First-principles data

| Compound | Symmetry | Method | Result |
|---|---|---|---|
| C6H6N2O8U | Pc | r2SCAN+rVV10 | elastic tensor component C44 15.0 GPa; elastic tensor component C55 22.5 GPa; elastic tensor component C66 14.8 GPa; elastic tensor component C15 -10.0 GPa; elastic tensor component C25 -0.9 GPa; elastic tensor component C35 -22.8 GPa |
| dimanganese trioxide | R-3 | r2SCAN+U | elastic tensor component C15 4.8 GPa |
| gadolinium nickelate | R-3c | r2SCAN+U | elastic tensor component C11 292 GPa; elastic tensor component C12 168 GPa; elastic tensor component C13 122 GPa; elastic tensor component C33 287 GPa; elastic tensor component C44 88.8 GPa; elastic tensor component C14 -7.3 GPa |
| BaCuF4 | Cmc21 | r2SCAN meta-GGA | elastic tensor component C11 103 GPa; elastic tensor component C12 31.6 GPa; elastic tensor component C13 53.5 GPa; elastic tensor component C22 98.5 GPa; elastic tensor component C23 37.1 GPa; elastic tensor component C33 112 GPa |
| ordered Ba0.125Sr0.75Ca0.125 | Pm-3 | r2SCAN meta-GGA | elastic tensor component C11 30.8 GPa; elastic tensor component C12 1.6 GPa; elastic tensor component C44 3.5 GPa |
| Pb3Fe2F12 | P-1 | r2SCAN+U | elastic tensor component C24 6.8 GPa; elastic tensor component C25 1.9 GPa; elastic tensor component C26 7.0 GPa; elastic tensor component C34 -11.6 GPa; elastic tensor component C35 6.9 GPa; elastic tensor component C36 4.0 GPa |
| Fe5Ni6Ga | Immm | r2SCAN meta-GGA | elastic tensor component C44 111 GPa; elastic tensor component C55 111 GPa; elastic tensor component C66 118 GPa |
| La2Pt2In | Cmmm | r2SCAN meta-GGA | elastic tensor component C11 99.8 GPa; elastic tensor component C12 69.2 GPa; elastic tensor component C13 69.0 GPa; elastic tensor component C22 126 GPa; elastic tensor component C23 51.4 GPa; elastic tensor component C33 114 GPa |